{"formula": "NbTaBaSe₄", "sg": "#57", "case": "temperature: 300", "xc": "Boltzmann equation in PET-MAD, on a structure that the potential relaxed and DFT didn't", "MLIP-BTE fraction of phonon thermal conductivity arising from intermode tunneling at 300 K [%]": 2.98, "four-phonon scattering fraction for heat-carrying phonons at 300 K (BTE, MLIP) [%]": 3.7, "phonon mean free path at 50% cumulative lattice thermal conductivity at 300 K (BTE, machine-learning potential) [nm]": 48.5, "lattice thermal conductivity along the a axis at 300 K from the Boltzmann transport equation with a machine learning interatomic potential [W/(m K)]": 3.95, "κ_lat along the b axis at 300 K from the phonon Boltzmann equation with a machine-learned potential [W/(m K)]": 1.98, "c-axis κ_lat at 300 K from Boltzmann transport with a machine-learned force field [W/(m K)]": 3.07}
{"formula": "ZnTeO₄", "sg": "#65", "case": "temperature: 300", "xc": "Boltzmann equation in PET-MAD, on a structure that the potential relaxed and DFT didn't", "MLIP-BTE fraction of phonon thermal conductivity arising from intermode tunneling at 300 K [%]": 1.81, "four-phonon scattering fraction for heat-carrying phonons at 300 K (BTE, MLIP) [%]": 14.2, "phonon mean free path at 50% cumulative lattice thermal conductivity at 300 K (BTE, machine-learning potential) [nm]": 58.7, "lattice thermal conductivity along the a axis at 300 K from the Boltzmann transport equation with a machine learning interatomic potential [W/(m K)]": 16.54, "κ_lat along the b axis at 300 K from the phonon Boltzmann equation with a machine-learned potential [W/(m K)]": 5.26, "c-axis κ_lat at 300 K from Boltzmann transport with a machine-learned force field [W/(m K)]": 26.46}